First-principles data

The reaction Mo(PhEt)2 → Mo(PhEt)* + PhEt (Mo(PhEt)2 = bis(ethylbenzene)molybdenum) on pristine amorphous Al2O3 (cell footprint 1.11 nm²) was studied in rev-vdW-DF2//r2SCAN+rVV10 (remark: r2SCAN+rVV10 missed its lab check on barriers; a lower path may exist; crowded by its periodic images; from a constrained structure, not a true saddle; includes a rearrangement of the surface; one patch of a glass that a learned potential made), where its transition-state energy relative to the adsorbed state equals 1.31 eV.
The reaction C6H9* + H2 → hexyne + H* at a full inhibitor layer of 3-hexyne (bound by hexyne → C6H9* + H*; 2.6 per nm²) on bare C54-TiSi2(001) (1.57 nm² cell) was studied in r2SCAN+rVV10 (remark: this method missed its lab check on layers' densities and losses; the slab has a lower form), where its transition-state energy relative to the adsorbed state equals 0.60 eV, its apparent activation energy relative to the separated reactants equals 0.48 eV and its largest barrier from a minimum on the path itself equals 0.84 eV.
The reaction C2H3O2* → CH3* + CO2 at a full inhibitor layer of acetic acid (bound by AcOH → C2H3O2* + ½ H2; 5.2 per nm²) on bare cubic TaN(100), distorted (cell footprint 1.54 nm²) was studied in optB88-vdW//r2SCAN+rVV10 (remark: r2SCAN+rVV10 missed its lab check on layers' densities and losses; a higher saddle may lie on the way; the ideal slab's distortion is peculiar to this cell), where its activation barrier equals 2.71 eV.
Within optB88-vdW//r2SCAN+rVV10, the reaction O-H* + RuO4 → O-RuO3(OH)* on (-111) facet of monoclinic HfO2 bearing 2.3 terminal and 2.3 bridging hydroxyl (OH) groups per square nanometer (cell footprint 1.31 nm²) (remark: r2SCAN+rVV10 missed its lab check on barriers; a lower path may exist; the adsorbed and transition states count from slightly different forms of the surface; the reference surface relaxed to a lower form; the surface rearranged as it relaxed) is found to have a transition-state energy relative to the adsorbed state of 1.17 eV.
Within rev-vdW-DF2//r2SCAN+rVV10, the reaction Ru(CO)3(dmbd·H)* + H2 → Ru(CO)2(dmbd·H)(H2)* + CO on TiN(111), with a full layer of O in the places of the next N, and H on one O in three, carrying the product of O-H* + Ru(dmbd)(CO)3 → O-Ru(CO)3(dmbd·H)* (0.93 nm² cell) (remark: not checked against measurements; includes a rearrangement of the surface) is found to have a transition-state energy relative to the adsorbed state of 0.71 eV.
Within optB88-vdW//r2SCAN+rVV10, the reaction [C5H4N]* + MoF6 → F* + [C5H4N]MoF5* at a full inhibitor layer of pyridine (bound by pyridine → C5H4N* + ½ H2; 4.6 per nm²) on clean (110) facet of Mo (cell footprint 1.54 nm²) (remark: not checked against measurements; from a constrained structure, not a true saddle; the adsorbed precursor is ionized, so this holds only at about one per cell) is found to have a transition-state energy relative to the adsorbed state of 2.08 eV.
The reaction O-H* + Cu(hfac)2 → O-Cu(hfac)* + Hhfac (Cu(hfac)2 = bis(hexafluoroacetylacetonato)copper) on amorphous SiO2 surface bearing 4.1 OH groups per nm² (cell footprint 2.90 nm²) was studied in r2SCAN+rVV10 (remark: this method missed its lab check on barriers; one patch of a glass that a learned potential made; the slab has a lower form), where its transition-state energy relative to the adsorbed state equals 0.98 eV and its apparent activation energy relative to the separated reactants equals -0.43 eV.
Within optB88-vdW//r2SCAN+rVV10, the reaction B2H6 → B2H5* + H* (with further changes of bonds) on Ge(100) (2×1) reconstructed surface with every dimer atom capped by one H (cell footprint 1.28 nm²) (remark: r2SCAN+rVV10 missed its lab check on barriers; a lower path may exist) is found to have a transition-state energy relative to the adsorbed state of 2.64 eV and an apparent activation energy relative to the separated reactants of 2.36 eV.
Within RPBE//r2SCAN+rVV10, the reaction C6H5S* + H2O → PhSH + OH* at a full inhibitor layer of benzenethiol (bound by PhSH → C6H5S* + ½ H2; 5.4 per nm²) on clean (111) facet of Cu (cell footprint 1.48 nm²) (remark: r2SCAN+rVV10 missed its lab check on layers' densities and losses; includes a rearrangement of the surface) is found to have a transition-state energy relative to the adsorbed state of 0.39 eV.
The reaction MoO2Br* + H2 → MoHO2* + HBr on amorphous WO3 with 4.1 OH·nm⁻² representing the native oxide on tungsten, following the surface reaction O-H* + MoO2Br2 → O-MoO2Br* + HBr (cell footprint 1.46 nm²) was studied in ωB97M-V//r2SCAN+rVV10 (remark: not checked against measurements; one patch of a glass that a learned potential made), where its transition-state energy relative to the adsorbed state equals 1.09 eV, its apparent activation energy relative to the separated reactants equals 0.97 eV, its reaction energy to the adsorbed products, relative to the separated reactants equals 0.66 eV, its overall energy change of reaction from isolated reactants to isolated products equals 1.05 eV and its desorption energy of the gaseous by-product equals 0.40 eV.
Within HSE06-D3(BJ)//r2SCAN+rVV10, the reaction O-H* + Ru(cymene)(chd) → O-Ru(cymene)(chd·H)* (Ru(cymene)(chd) = (1,3-cyclohexadiene)(p-cymene)ruthenium) on amorphous MoO3 with 4.1 OH per nm² (a model of molybdenum's native oxide) (1.46 nm² cell) (remark: r2SCAN+rVV10 missed its lab check on barriers; a lower path may exist; from a constrained structure, not a true saddle; one patch of a glass that a learned potential made) is found to have a transition-state energy relative to the adsorbed state of 1.59 eV and an apparent activation energy relative to the separated reactants of -0.21 eV.
Within HSE06-D3(BJ)//r2SCAN+rVV10, the reaction N-H* + RuCp2 → N-Ru(C5H5)* + CpH (RuCp2 = bis(cyclopentadienyl)ruthenium) on a-Si3N4 with 4.3 F/nm² and 4.3 NH/nm² (cell footprint 1.16 nm²) (remark: r2SCAN+rVV10 missed its lab check on barriers; a higher saddle may lie on the way; its edge-sharing tetrahedra may be unusually reactive; one patch of a glass that a learned potential made; the slab has a lower form) is found to have a transition-state energy relative to the adsorbed state of 2.67 eV and an apparent activation energy relative to the separated reactants of 1.90 eV.
The reaction CH3S* + H2O → MeSH + OH* at a full inhibitor layer of methanethiol (bound by MeSH → CH3S* + ½ H2; 8.1 per nm²) on clean (110) facet of W (cell footprint 1.48 nm²) was studied in rev-vdW-DF2//r2SCAN+rVV10 (remark: r2SCAN+rVV10 missed its lab check on layers' densities and losses; a higher saddle may lie on the way; other bonds change too), where its transition-state energy relative to the adsorbed state equals 1.51 eV and its apparent activation energy relative to the separated reactants equals 1.27 eV.
The reaction MoO2Cl* + H2 → MoHOCl(OH)* on wurtzite CoO(0001) with 5.7 bridging OH per nm² (a model of cobalt's native oxide), carrying the product of MoO2Cl2 → MoO2Cl* + Cl* (cell footprint 1.40 nm²) was studied in rev-vdW-DF2//r2SCAN+rVV10 (remark: not checked against measurements; other bonds change too; this method nearly closes the oxide's gap), where its transition-state energy relative to the adsorbed state equals 1.47 eV, its apparent activation energy relative to the separated reactants equals 1.42 eV and its reaction energy to the adsorbed products, relative to the separated reactants equals 0.21 eV.
Within rev-vdW-DF2//r2SCAN+rVV10, the reaction Hf(NEtMe)4 → C12H31HfN4* + H* (by C-H scission; Hf(NEtMe)4 = tetrakis(ethylmethylamido)hafnium) on H-terminated Ru(0001) with one H atom in every fcc hollow (cell footprint 1.01 nm²) (remark: r2SCAN+rVV10 missed its lab check on barriers; crowded by its periodic images) is found to have a transition-state energy relative to the adsorbed state of 1.10 eV and an apparent activation energy relative to the separated reactants of 0.04 eV.
Within r2SCAN+rVV10, the reaction O-H* + Zr(NMe2)4 → O-Zr(NMe2)3* + HNMe2 (Zr(NMe2)4 = tetrakis(dimethylamido)zirconium) on model Ru native oxide: disordered RuO2 overlayer on Ru(0001), 3.8 OH per nm² (cell footprint 1.57 nm²) (remark: this method missed its lab check on barriers; includes a change of the surface's moments; includes a rearrangement of the surface; one patch of a glass that a learned potential made) is found to have a transition-state energy relative to the adsorbed state of 0.15 eV.
Within r2SCAN+rVV10, the reaction Ru(dmbd)(CO)3 → C9H9O3Ru* + H* (by C-H scission; Ru(dmbd)(CO)3 = tricarbonyl(2,3-dimethylbutadiene)ruthenium) on bare NiAl(110) slab (cell footprint 0.92 nm²) (remark: this method missed its lab check on barriers; other bonds change too; the adsorbed molecule has a nearly broken bond) is found to have a transition-state energy relative to the adsorbed state of 1.06 eV.
The reaction O-H* + Ru(dmbd)(CO)3 → O-Ru(CO)3(dmbd·H)* (Ru(dmbd)(CO)3 = tricarbonyl(2,3-dimethylbutadiene)ruthenium) on amorphous InGaZnO4 surface bearing 6.9 OH groups per nm² (cell footprint 1.16 nm²) was studied in rev-vdW-DF2//r2SCAN+rVV10 (remark: r2SCAN+rVV10 missed its lab check on barriers; a lower path may exist; one patch of a glass that a learned potential made; the slab has a lower form), where its transition-state energy relative to the adsorbed state equals 1.71 eV and its apparent activation energy relative to the separated reactants equals 0.98 eV.
The reaction RuCp2 → Ru(C5H5)* + C5H5* (RuCp2 = bis(cyclopentadienyl)ruthenium) on clean (111) facet of Ir (cell footprint 1.02 nm²) was studied in optB88-vdW//r2SCAN+rVV10 (remark: r2SCAN+rVV10 missed its lab check on barriers; crowded by its periodic images; from a constrained structure, not a true saddle; the adsorbed molecule has a nearly broken bond), where its transition-state energy relative to the adsorbed state equals 1.53 eV.
Within optB88-vdW//r2SCAN+rVV10, the reaction RuH(PhEt)* + H2 → RuH2(PhEt·H)* on Si(100)-(2×1), with one H on each dimer atom, carrying the product of Ru(PhEt)(Et-chd) → Ru(PhEt)* + Et-chd (cell footprint 1.18 nm²) (remark: not checked against measurements; a lower path may exist; the precursor's own reaction is doubtful) is found to have a transition-state energy relative to the adsorbed state of 1.33 eV and an apparent activation energy relative to the separated reactants of 1.22 eV.
Within r2SCAN+rVV10, the reaction C6H15O3Si* → C6H14O3Si + H* at a full inhibitor layer of trimethoxy(propyl)silane (bound by Si(nPr)(OMe)3 → SiC6H15O3* + ½ H2; 1.8 per nm²) on clean (111) facet of Pt (cell footprint 1.67 nm²) (remark: this method missed its lab check on layers' densities and losses) is found to have an activation barrier of 0.82 eV, a reaction energy to the adsorbed products of 0.35 eV, a ΔE_r (gaseous product desorbed) of 2.05 eV and a desorption energy of the gaseous by-product of 1.70 eV.
Within HSE06-D3(BJ)//r2SCAN+rVV10, the reaction Ru(Et-chd)* + H2 → Ru(H2)* + Et-chd (with the co-reactant's H-H bond parted) on amorphous Ta2O5 with 4.7 OH per nm², carrying the product of Ru(PhEt)(Et-chd) → RuC8H12* + C8H10* (and then C8H10 leaves to the gas) (cell footprint 1.27 nm²) (remark: not checked against measurements; a barrierless path may exist; a higher saddle may lie on the way; a lower path may exist; includes a rearrangement of the surface; one patch of a glass that a learned potential made; the precursor's own reaction is doubtful; the slab has a lower form) is found to have a transition-state energy relative to the adsorbed state of 1.33 eV.
The reaction Ge-H* + PH2(tBu) → Ge-PH2* + isobutane (PH2(tBu) = (tert-butyl)phosphine) on Si0.5Ge0.5(100)-(2×1), with one H on each dimer atom (1.22 nm² cell) was studied in optB88-vdW//r2SCAN+rVV10 (remark: r2SCAN+rVV10 missed its lab check on barriers; a lower path may exist; a structure isn't fully relaxed; one random arrangement of the alloy), where its transition-state energy relative to the adsorbed state equals 2.71 eV and its apparent activation energy relative to the separated reactants equals 2.24 eV.
The reaction Ru(cymene)(chd) → C16H21Ru* + H* (by C-H scission, and then H2O leaves to the gas, taking the surface's OH with it; Ru(cymene)(chd) = (1,3-cyclohexadiene)(p-cymene)ruthenium) on Cu2O(100) slab with 5.6 bridge-bonded OH per nm² (native Cu oxide model) (cell footprint 1.43 nm²) was studied in optB88-vdW//r2SCAN+rVV10 (remark: r2SCAN+rVV10 missed its lab check on barriers; a lower path may exist; crowded by its periodic images), where its transition-state energy relative to the adsorbed state equals 1.61 eV.